Computed values

crystal, symmetry, theory, computed band gap [eV]
trigonal Al2As3In, P3m1, HSE06, 1.7